Computed values

According to r²SCAN, Y2IrSn2 (space group C2/m) has a n(Sn 5p) per atom summed over filled states of 2.9 and an occupied Sn 5p band center relative to the Fermi level of -2.83 eV.